Calculated properties

WRu2Os (space group Pmmn) was studied in RPBE, where its RPBE adsorption energy of N relative to that of O equals -0.09 eV.